Calculated properties

* rhombohedral Ga4BP5 in R3m, neutral P vacancy defect (Vac_{P}) (site 1 of 5), 40-atom cell: r2SCAN average outward relaxation of the first-neighbor shell around the defect 0.725 Å, maximum change in position of a host atom 0.994 Å
* Ti3Nb2Al2C3 in R-3m, neutral C interstitial, 40-atom cell: r2SCAN maximum change in position of a host atom 0.191 Å